Calculated properties

With Hartree-Fock, we obtain for cadmium on the gallium site in Sr₃Ga₃Si₂SbO₁₄ (space group P321) (1-in-6 replacement) (remark: doubtful) a calculated widest DOS gap near the Fermi level EF of 6.232 eV.

Calculations on the (001) surface plane of WMoIrAg (space group Pmma) (9.8 Å thick) with DFT (PBEsol) yield a WF of 4.33 eV.

Calculations on Te substituting for Cu in Cu3AsS4 (space group P-43m) (1 in 12) with DFT-LDA (remark: doubtful: it includes the strain energy of another functional's geometry) yield a substitution energy of 2.67 eV.

With HSE06 hybrid DFT, we obtain for Rb₂CdZn₂S₄ (space group C2/m) a calculated smallest direct gap of 2.849 eV.

With MACE-MPA-0 (machine-learned potential), we obtain for Ir8Ni3 (space group C2/m) (remark: without LO-TO splitting) a highest phonon wavenumber at q = 0 (without LO–TO splitting) of 186 cm^-1.

With DFT (PBEsol), we obtain for the (110) surface of Ti4Rh5Al (space group P4/mmm) (6.2 Å film) a surface energy of 2.23 J/m^2.

Calculations on In₃P₂Sb (space group I4̄m2) with evGW0@r2SCAN yield a calculated energy band gap of 0.51 eV.

Calculations on bismuth on the tin site (site 2 of 2) in MgSn₄Se₅ (space group C2/m) (1-in-12 replacement) with HSE06 hybrid DFT (remark: doubtful: a reported test of magnetic order or of stability may not show what is said of it) yield a substitution energy of 0.79 eV.

With HSE06 hybrid DFT, we obtain for the (10-11) surface of InAu3Sn3 (space group R-3) (13.1 Å film) a near-Fermi-level density of states (DOS, window half-width ≈ 0.2 eV) of 0.373 states/eV per atom.

Calculations on La2YIn3Te6 (space group C2/m) with HSE06 hybrid DFT yield a volume of 36.3 Å³/atom.

Calculations on CoPt₅Cu₄ (space group P4/mmm) with r2SCAN meta-GGA (remark: without LO-TO splitting) yield a highest phonon wavenumber at q = 0 (without LO–TO splitting) of 247 cm^-1.

Calculations on neutral interstitial hydrogen in Ta₃W₂ (space group I4/mmm) (in the tungsten-rich limit, using a cell of 25 atoms) with DFT (PBEsol) yield a defect formation energy of -0.41 eV.